Computed values

Within r2SCAN+rVV10, PH3 adsorption complex on hydroxylated α-Al2O3(1-102) (4.1 terminal OH/nm², 4.1 bridging OH/nm²) (associative (non-dissociative) adsorption at 0.82 nm⁻²) is found to have a shortest bond from adsorbate P to surface Al of 2.52 Å and a largest change in P-H bond length on adsorption of -0.018 Å.